Compound	Symmetry	Method	Result
B2IrLaRu2	Cmmm	DFT-r2SCAN	total DOS at the Fermi energy calculated with SOC 0.52 per eV per atom; cohesive energy with SOC 6.37 eV/atom
CrTi3Sn2(PO4)6	R3	DFT-HSE06	calculated direct band gap 1.24 eV; calculated electronic band gap Eg with SOC included 1.24 eV